First-principles data

According to PBEsol, SrCu3S2O2 (No. 38) (remark: doubtful: the cell and its end members may not have kept one structure) has a mixing enthalpy with respect to Cmmm SrCu3O4 and Cmmm SrCu3S4 of 109.9 meV per atom.